zinc-blende InP (space group F-43m), -1.2% biaxial strain in the (001) plane; Vashishta (force field); strain energy 2.211 meV atom⁻¹; half-trace of the in-plane stress tensor (compression negative) -1.179 GPa